RPBE + harmonic transition-state theory on rescaled r2SCAN geometries and vibrations run on Ti2CN [I41/amd, No. 141], interstitial fluorine diffusion, F on the N site with that atom kicked out in the ground state, along the fastest diffusion direction, [001], at 1 bar F2, assuming a dilute solution and no compound formation (remark: not checked against measurements; the lowest interstitial has a host atom off its site, which may take a high barrier to reach; in the undisturbed crystal it would dissolve less, bind to vacancies much more strongly and perhaps move faster; reaching this path from the most stable site may cost more) finished: log10 permeability in atoms/(m·s) at 100 °C = -29.3, log10 permeability in atoms/(m·s) at 400 °C = -8.3, log10 permeability in atoms/(m·s) at 800 °C = 1.4
HSE06 run on monoclinic zirconium(IV) oxide [P21/c, No. 14], nitrogen–magnesium defect pair (NO–MgZr), charge 0, spin 1/2, on the O site with 3 Zr at a mean 2.09 Å, about C1 symmetry, nucleus: N with 1 O at 1.37 Å, 2 Zr at 2.24 to 2.26 Å and 1 Mg at 2.39 Å, part of the defect and with the most spin finished: isotropic hyperfine parameter A_iso of ¹⁴N = 29.4 MHz, ¹⁴N dipolar HFCC A_dip (A∥ = A_iso + 2A_dip) = 36.2 MHz, ¹⁴N quadrupole coupling constant e²qQ/h = -6.49 MHz, electric field gradient asymmetry parameter = 0.46, N↑ − N↓ in the atom's Voronoi cell = 0.707 electrons, spin-up minus spin-down s occupation in the atom's PAW sphere = 0.019 electrons
LAK with a full core hole on r2SCAN geometries run on amorphous In-Ga-Zn oxide (In:Ga:Zn = 2:1:1), O atom (neighbours Ga at 1.82 Å (which has 4 O), In at 2.25 Å (6 O), In at 2.31 Å (6 O), In at 2.39 Å (6 O); 2.19 Å from the defect) at an O vacancy (charge +2; the missing O was bonded to 2 In and 1 Ga; nearest metals In at 2.0 Å, In at 2.3 Å, Ga at 2.5 Å, In at 3.1 Å and In at 3.4 Å), 1 eV broadening, energy scale calibrated to ZnO's measured peak (remark: such values missed their lab check; a learned potential made the glass; includes a lasting rearrangement of the glass) finished: onset energy of the oxygen K-edge NEXAFS spectrum at the 0.25 Mb level = 531.86 eV, O K-edge absorption centroid position in the 528–548 eV window = 538.06 eV, X-ray absorption peak energy Ep (O K edge, 1st of 3 peaks) = 533.6 eV, O K-edge NEXAFS peak energy (2nd peak out of 3) = 538.4 eV, O K-edge absorption peak energy (3rd of 3 peaks) = 541.4 eV
PBEsol on r2SCAN geometries run on TiTaN2 [I41/amd], Si migration by the vacancy mechanism, an ordered alloy, on N's site, paired with a vacancy of N (remark: not checked against measurements; activation energies built on it missed their lab check) finished: Em in the (001) plane = 2.69 eV, upper limit on the migration energy for diffusion in all three dimensions = 2.73 eV, maximum saddle-point energy of the dopant-moving jumps, with the lowest dopant–vacancy pair as zero = 2.69 eV
r2SCAN + one-dimensional multiphonon theory with HSE06 coupling run on indium gallium zinc oxide [P2/m, No. 10], vacancy–nitrogen defect pair (VZn–NO), cation-ordered structure, O site coordinated by 2 Ga + 2 Zn, average distance 2.03 Å, total magnetic moment 0 μB for q = -1 and 1 μB for q = -2, metastable configuration for q = -1 (remark: one charge is never the lowest (negative U); a lower electronic state was found; such values missed their lab check badly, and real capture can be far faster) finished: direct non-radiative multiphonon capture cross-section for electrons at 300 K, defect initially in charge state -1 = 1.3e-22 cm²
PBE0-D3(BJ)//ωB97X-D3(BJ) run on entrance-channel complex of the gas-phase ScHCl2 + BH3 → ScH2Cl + BH2Cl exchange reaction, singlet spin state (remark: not checked against measurements) finished: enthalpy minus the summed enthalpies of the isolated reactants, all at 298 K = -253.3 kJ/mol
RPBE//rev-vdW-DF2 run on elementary step CHC(O)CC(O)O* + * → CC(O)CC(O)O* + H* on Ir(100) finished: intrinsic activation energy of the surface step, from the adsorbed reactant = 1.01 eV
r2SCAN+rVV10 on rescaled r2SCAN geometries run on columbium [Im-3m, No. 229], interstitial fluorine (F_i), HF and H2 partial pressures of 1 bar each, compound formation neglected (remark: not checked against measurements) finished: base-10 logarithm of the solid solubility of fluorine at 100 °C in atoms per matrix atom = -8.8, base-10 logarithm of the solid solubility of fluorine at 400 °C in atoms per matrix atom = -6.6, base-10 logarithm of the solid solubility of fluorine at 800 °C in atoms per matrix atom = -5.5